Computed values

We ran transition-state theory on rev-vdW-DF2//r²SCAN+rVV10 on the reaction O-[C4H12NSi]* + HfCp(OMe)3 → O-Hf(C5H5)(OMe)2* + [C4H12NSi]OMe (HfCp(OMe)3 = (cyclopentadienyl)trimethoxohafnium) at a full inhibitor layer of bis(dimethylamino)dimethylsilane (bound by SiMe2(NMe2)2 + H* → SiC4H12N* + C2H7N; 1.7 per nm²) on amorphous HfO₂ surface bearing 6.7 OH groups per nm² (1.19 nm² slab cell, gas phase at 10 Pa) (remark: not checked against measurements; a higher saddle may lie on the way; no saddle was found; one patch of a glass that a learned potential made; the products lie above the transition state; with estimated vibrations) and found that its base-10 logarithm of the reactive sticking coefficient, 250 °C is -12.6.
When tetrakis(dimethylamido)hafnium adsorbed on a full inhibitor layer of aniline (bound by aniline → C6H6N* + ½ H2; 3.7 per nm²) on clean Cu(110) (cell footprint 1.08 nm²) is calculated with rev-vdW-DF2//r²SCAN+rVV10 (remark: not checked against measurements), the energy change on adsorption of the intact molecule (negative if bound) is -0.66 eV.
We ran optB88-vdW//r²SCAN+rVV10 on bis(1-dimethylamino-2-propoxo)nickel adsorbed on amorphous SiO₂ with a methylated surface, used as a model of SiOCH, having 2.8 Si-CH₃ and 1.4 OH per square nanometer (cell footprint 1.45 nm²) (remark: not checked against measurements; one patch of a glass that a learned potential made; the slab may have a lower form) and found that its energy change on adsorption of the intact molecule (negative if bound) is -1.56 eV.
When tricarbonyl(trimethylenemethane)ruthenium adsorbed on a full inhibitor layer of (dimethylamino)dimethyl(octyl)silane (bound by SiMe2(nOct)(NMe2) → SiC12H28N* + ½ H2; 1.1 per nm²), less one molecule per cell, on TiN (100), bare (1.78 nm² slab cell, gas phase at 10 Pa) is calculated with transition-state theory on optB88-vdW//r²SCAN+rVV10 (remark: not checked against measurements; its electronic state is in doubt; with estimated vibrations), the log10 of the equilibrium fractional coverage by the intact molecule at 250 °C, ignoring reactions is -0.9.
When the reaction HfCp2Me2 → C12H15Hf* + H* (by C-H scission; HfCp2Me2 = bis(cyclopentadienyl)dimethylhafnium) at a full inhibitor layer of bis(dimethylamino)dimethylsilane (bound by SiMe2(NMe2)2 → SiC6H17N2* + ½ H2; 1.9 per nm²) on clean Ru(0001) (1.57 nm² slab cell, gas phase at 10 Pa) is calculated with transition-state theory on r²SCAN+rVV10 (remark: not checked against measurements; an unconfirmed saddle; assumes that the H is carried off; the inhibitors move aside, over an unknown barrier; with estimated vibrations), the log10 of the net rate per site in s⁻¹ at 150 °C, ignoring competing reactions is -8.6, the log10 of the net rate per site in s⁻¹ at 250 °C, ignoring competing reactions is -7.6 and the log10 of the net rate per site in s⁻¹ at 350 °C, ignoring competing reactions is -6.9.
We ran optB88-vdW//r²SCAN+rVV10 on the reaction RuCp2 → C10H9Ru* + H* (by C-H scission, on the surface's metal atoms; RuCp2 = bis(cyclopentadienyl)ruthenium) on (110)-oriented W with a (2×1) superstructure of O in threefold hollows (one O per two surface W atoms) (cell footprint 1.13 nm²) (remark: not checked against measurements) and found that its reaction energy before product desorption, relative to the separated reactants is -0.87 eV.